Q: What does r²SCAN give for monoclinic CN$_3$Ti$_8$ [C2/m]?
A: The electrons outside the atoms per formula unit is 0.11.

Q: What does r²SCAN give for Zr3Rh [P4/mmm]?
A: The electrons outside the atoms per formula unit is 0.11.

Q: What does r²SCAN give for tetragonal PdTiZn [P4/nmm]?
A: The electrons outside the atoms per formula unit is 0.07.

Task: estimate the r2SCAN+rVV10 result for tetragonal O$_4$Rb$_5$Ru [P4/nmm].
Answer: electrons outside the atoms per formula unit 0.37

Q: What does r²SCAN give for tetragonal CoNiTi$_6$ [I4/mmm]?
A: The electrons outside the atoms per formula unit is 0.43.

Q: What does r²SCAN give for tetragonal LaZnZr$_2$ [P4mm]?
A: The electrons outside the atoms per formula unit is 0.18.

Task: estimate the r²SCAN result for HfZrRu [I4mm].
Answer: electrons outside the atoms per formula unit 0.07

Q: What does r²SCAN give for CaMg3Zn3 [P21/m]?
A: The electrons outside the atoms per formula unit is 0.10.

Task: estimate the r²SCAN result for tetragonal Lu$_5$Pd$_2$Sb [I4/mcm].
Answer: electrons outside the atoms per formula unit 0.10

Q: What does r²SCAN give for Ti3MoGa [Cmcm]?
A: The electrons outside the atoms per formula unit is 0.16.

Q: What does r²SCAN give for Sc5Al [Cmmm]?
A: The electrons outside the atoms per formula unit is 0.32.

Task: estimate the r²SCAN result for tetragonal CoNi$_2$Zr$_8$ [I4/mmm].
Answer: electrons outside the atoms per formula unit 0.23

Q: What does r²SCAN give for hexagonal YZr$_5$ [P$\bar{6}$2m]?
A: The electrons outside the atoms per formula unit is 0.05.

Task: estimate the r²SCAN result for tetragonal GeRh$_2$Y$_5$ [I4/mcm].
Answer: electrons outside the atoms per formula unit 0.08

Task: estimate the r²SCAN result for tetragonal Pd$_2$Ti$_3$Zr [P4mm].
Answer: electrons outside the atoms per formula unit 0.20

Q: What does r²SCAN give for monoclinic Co$_3$Mg$_2$ [C2/m]?
A: The electrons outside the atoms per formula unit is 0.04.

Task: estimate the r²SCAN result for tetragonal AgAuZr$_2$ [P4mm].
Answer: electrons outside the atoms per formula unit 0.17

Q: What does r²SCAN give for tetragonal GdGeSc [I4/mmm]?
A: The electrons outside the atoms per formula unit is 0.07.

Q: What does r²SCAN give for orthorhombic AlCuTa [Amm2]?
A: The electrons outside the atoms per formula unit is 0.10.

Q: What does r²SCAN give for Zr5Ni [P4/mmm]?
A: The electrons outside the atoms per formula unit is 0.18.

Task: estimate the r²SCAN result for orthorhombic Ga$_2$Mg$_3$Y [Immm].
Answer: electrons outside the atoms per formula unit 0.07

Q: What does r²SCAN give for orthorhombic HfSc$_3$ [Pmm2]?
A: The electrons outside the atoms per formula unit is 0.16.

Q: What does r²SCAN give for monoclinic Al$_2$Ti$_6$Zn [C2/m]?
A: The electrons outside the atoms per formula unit is 0.31.

Q: What does r²SCAN give for tetragonal GeNi$_2$Y$_5$ [I4/mcm]?
A: The electrons outside the atoms per formula unit is 0.13.

Q: What does r²SCAN give for Ca4Al [Ibam]?
A: The electrons outside the atoms per formula unit is 0.25.

Task: estimate the r²SCAN result for orthorhombic CdInLi$_6$ [Amm2].
Answer: electrons outside the atoms per formula unit 0.03

Q: What does r²SCAN give for Sr5Ag3 [I4/mcm]?
A: The electrons outside the atoms per formula unit is 0.16.

Q: What does r2SCAN+rVV10 give for orthorhombic InS$_2$Y$_4$ [Cmcm]?
A: The electrons outside the atoms per formula unit is 0.18.

Task: estimate the r²SCAN result for cubic Ca$_{12}$SnZn$_6$ [Im$\bar{3}$].
Answer: electrons outside the atoms per formula unit 0.48

Q: What does r²SCAN give for hexagonal TiZr$_5$ [P$\bar{6}$2m]?
A: The electrons outside the atoms per formula unit is 0.02.